Task: estimate the PBEsol result for a (100)-oriented slab of ZnIn8 (around 10 Å thick, {110} surface in the parent cubic setting, substitutional Hg on the outermost In sites).
Answer: mean distance to the nearest neighbour 3.072 Å, height between the outermost atoms 7.778 Å and distance from a replaced site to the nearest atom of the rest of the film 3.067 Å

Task: estimate the r2SCAN result for Mg3Pd2In(110) surface (P4/mmm) (8.7 Å slab).
Answer: mean distance to the nearest neighbour 2.757 Å, distance between the film's outermost nuclei 6.857 Å and shortest distance between two atoms 2.611 Å

Q: What does r2SCAN give for WPt3(001) surface (Pmmn) (9.7 Å slab)?
A: The mean distance to the nearest neighbour is 2.685 Å, the distance between the film's outermost nuclei is 7.783 Å and the shortest distance between two atoms is 2.632 Å.

Q: What does PBEsol give for a (100)-oriented slab of RhPd4Ni4 (≈8-Å-thick layer with the outermost Ni substituted by Au, indices in the ordered crystal's lattice basis)?
A: The mean distance to the nearest neighbour is 2.600 Å, the height between the outermost atoms is 7.090 Å and the distance from a replaced site to the nearest atom of the rest of the film is 2.639 Å.

Task: estimate the r2SCAN result for Au2In(101) surface (I4/mcm) (6.8 Å slab).
Answer: mean distance to the nearest neighbour 2.754 Å, distance between the film's outermost nuclei 4.721 Å and shortest distance between two atoms 2.709 Å

Task: estimate the r2SCAN result for the (100) surface of ZrCuGa (Pnma) (6.5 Å film).
Answer: mean distance to the nearest neighbour 2.517 Å, distance between the film's outermost nuclei 5.783 Å and shortest distance between two atoms 2.402 Å

Q: What does PBEsol give for a (100)-oriented slab of Rh4Ni5 (around 8 Å thick, {110} surface in the parent cubic setting, substitutional Fe on the outermost Ni sites)?
A: The mean distance to the nearest neighbour is 2.462 Å, the height between the outermost atoms is 6.355 Å and the distance from a replaced site to the nearest atom of the rest of the film is 2.360 Å.

Q: What does PBEsol give for a (001)-oriented slab of CoNi (thickness ≈ 8 Å, indexed as {10-11} in the underlying hexagonal cell, Fe substituted for the outermost Co)?
A: The mean distance to the nearest neighbour is 2.419 Å, the height between the outermost atoms is 5.893 Å and the distance from a replaced site to the nearest atom of the rest of the film is 2.426 Å.

Task: estimate the PBEsol result for Ru5Ni3(11-20) surface (P3m1) (5.3 Å slab).
Answer: mean distance to the nearest neighbour 2.442 Å, distance between the film's outermost nuclei 3.851 Å and shortest distance between two atoms 2.381 Å

Task: estimate the PBEsol result for PuGe3(111) surface (Pm-3m) (7.2 Å slab) (remark: not the ground state).
Answer: mean distance to the nearest neighbour 2.820 Å, distance between the film's outermost nuclei 4.928 Å and shortest distance between two atoms 2.745 Å

Task: estimate the r2SCAN result for YPtAg(010) surface (Cmcm) (19.0 Å slab).
Answer: mean distance to the nearest neighbour 2.823 Å, distance between the film's outermost nuclei 17.56 Å and shortest distance between two atoms 2.742 Å

Task: estimate the HSE06 result for ordered GaP0.5As0.5(100) surface (Pca2_1) (10.2 Å slab).
Answer: mean distance to the nearest neighbour 2.344 Å, distance between the film's outermost nuclei 8.911 Å and shortest distance between two atoms 2.268 Å

Q: What does PBEsol give for a (10-10) film of Ti2Ge (about 12 Å thick, with Zr for the outermost Ti)?
A: The mean distance to the nearest neighbour is 2.601 Å, the height between the outermost atoms is 10.64 Å and the distance from a replaced site to the nearest atom of the rest of the film is 2.652 Å.

Q: What does r2SCAN give for MgSnZn2O4(010) surface (Cm) (8.4 Å slab)?
A: The mean distance to the nearest neighbour is 1.953 Å, the distance between the film's outermost nuclei is 8.007 Å and the shortest distance between two atoms is 1.860 Å.

Q: What does r2SCAN give for PbBrI(100) surface (Pnma) (8.7 Å slab)?
A: The mean distance to the nearest neighbour is 2.959 Å, the distance between the film's outermost nuclei is 7.454 Å and the shortest distance between two atoms is 2.769 Å.

Q: What does r2SCAN+rVV10 give for a two-dimensional (2D) nanosheet of Cu2MoSe4 (I-42m) (2-layer-thick film)?
A: The mean distance to the nearest neighbour is 2.372 Å, the height between the outermost atoms is 8.184 Å and the mean spacing of the layers is 5.379 Å.

Task: estimate the r2SCAN result for the (11-20) surface of InAuSb2 (P3m1) (4.3 Å film).
Answer: mean distance to the nearest neighbour 2.672 Å, distance between the film's outermost nuclei 3.457 Å and shortest distance between two atoms 2.625 Å

Q: What does r2SCAN give for a (0001) slab of Ir (iridium) (P6_3/mmc) (15.5 Å slab)?
A: The mean distance to the nearest neighbour is 2.697 Å, the distance between the film's outermost nuclei is 13.22 Å and the shortest distance between two atoms is 2.686 Å.

Q: What does r2SCAN give for Au8Zn2Sn(100) surface (C2/m) (21.2 Å slab)?
A: The mean distance to the nearest neighbour is 2.672 Å, the distance between the film's outermost nuclei is 19.98 Å and the shortest distance between two atoms is 2.507 Å.

Task: estimate the r2SCAN result for the (110) surface of Au2CuSn4 (C2/m) (7.7 Å film).
Answer: mean distance to the nearest neighbour 2.680 Å, distance between the film's outermost nuclei 6.050 Å and shortest distance between two atoms 2.613 Å

Task: estimate the PBEsol result for a (10-10)-oriented slab of Ti4Ir3 (around 13 angstroms thick, outermost titanium swapped out for hafnium).
Answer: mean distance to the nearest neighbour 2.536 Å, height between the outermost atoms 12.69 Å and distance from a replaced site to the nearest atom of the rest of the film 2.604 Å

Q: What does r2SCAN give for Ti4MoNi(110) surface (P4/mmm) (4.4 Å slab)?
A: The mean distance to the nearest neighbour is 2.449 Å, the distance between the film's outermost nuclei is 2.184 Å and the shortest distance between two atoms is 2.371 Å.

Task: estimate the r2SCAN result for Hf3Zr2Mn(100) surface (Cmmm) (7.3 Å slab).
Answer: mean distance to the nearest neighbour 2.750 Å, distance between the film's outermost nuclei 5.104 Å and shortest distance between two atoms 2.523 Å

Task: estimate the r2SCAN result for Ni2Cu7(10-10) surface (P-31m) (3.7 Å slab).
Answer: mean distance to the nearest neighbour 2.389 Å, distance between the film's outermost nuclei 2.413 Å and shortest distance between two atoms 2.242 Å